Calculated properties

## orthorhombic In3P2As (space group #44)
PET-OMat-S (machine-learned potential) results
Hill-averaged shear modulus GH: 29.69 GPa
polycrystalline Young's modulus (Hill): 75.29 GPa

## (11-20)-oriented trigonal ordered Sc0.5Ga0.5N surface (space group #156), 6.8 Å film
vdW-DF-C09 results
remark: doubtful: it includes the strain energy of another functional's geometry
surface formation energy: 1.67 J/m^2

## InAs, (110) film, about 9 Å thick, with P for the outermost As
HSE06@PBE results
calculated energy gap: 1.46 eV

## rhombohedral MgCdSnSiO6 (space group #146), neutral vacancy on the magnesium sublattice (VMg), 70-atom cell
r2SCAN results
total magnetization of the cell: 2 μ_B
maximum site-projected spin moment: 0.120 μ_B

## (111)-oriented cubic nickel disilicide surface (space group #225), 12.4 Å film
r2SCAN results
WF: 4.63 eV
measured: NiSi2 (Fm-3m): work function 5.03 eV

## GeCr2SiSe6, Ga substituting for Si in a sheet, 1 in 4
PBE results
total magnetization of the cell: 23 μ_B
maximum site-projected spin moment: 2.852 μ_B

## (110)-oriented B1 lithium fluoride surface, 4.3 Å film
rSCAN results
E_vac − E_VBM: 7.28 eV
measured: LiF (Fm-3m): ionisation energy 12.3 eV (approximate; called work function, vacuum level to valence band top)

## CdHg2ZnS4 (space group Cm), (010) surface, 8.2 Å film
PBE+D4 results
calculated energy gap: 1.25 eV